Calculated properties

B2 FeSi, indium on the iron site (InFe), 1 out of 16 by LDA (remark: doubtful: it includes the strain energy of another functional's geometry) -> substitution energy 6.59 eV
cubic Cr23C6 (Fm-3m), nitrogen on the carbon site (NC), 1 out of 6 by SevenNet-0 (machine-learned potential) -> substitution energy -0.29 eV